HCOOH(ad) → COOH(ad) + H(ad) on Cp/Ru(10-15) (Cp precoverage 1.8 × 10¹⁴ cm⁻²), 1.69 nm² cell | harmonic transition-state theory on RPBE//rev-vdW-DF2 (remark: no saddle, as the path falls straight to the products) | log10 of the rate constant of the forward reaction in s⁻¹ at 200 °C: 13.0 | log10 of the rate constant of the forward reaction in s⁻¹ at 300 °C: 13.1 | log10 of the rate constant of the forward reaction in s⁻¹ at 400 °C: 13.1 | log10 k_b (s⁻¹ per site, unit coverages) at 300 °C: 6.4
reaction IrCp(CO)2* + O* → IrCp(CO)* + CO2* on Ir(211) precovered with 7.7 O per nm², 1.82 nm² cell | harmonic transition-state theory on r²SCAN+rVV10//rev-vdW-DF2 (remark: the same calculation in rev-vdW-DF2 missed its lab check on clean surfaces' barriers; an adsorbed state may be short-lived; the barrier may be too low, as DFT didn't follow the whole path; DFT didn't follow the whole path; may be too fast, as any rise to the separated fragments isn't counted) | log10 k_fwd (s⁻¹ per site, unit coverages) at 200 °C: -7.2 | log10 k_fwd (s⁻¹ per site, unit coverages) at 300 °C: -3.7 | log10 k_fwd (s⁻¹ per site, unit coverages) at 400 °C: -1.3
the reaction OCCHCO* → CHCO* + CO* on Rh(100) | harmonic transition-state theory on r²SCAN+rVV10//rev-vdW-DF2 (remark: the same calculation in rev-vdW-DF2 missed its lab check on barriers) | log10 of the rate constant of the forward reaction in s⁻¹ at 200 °C: 10.6 | log10 of the rate constant of the forward reaction in s⁻¹ at 300 °C: 11.2 | log10 of the rate constant of the forward reaction in s⁻¹ at 400 °C: 11.5 | log10 k_b (s⁻¹ per site, unit coverages) at 300 °C: 0.9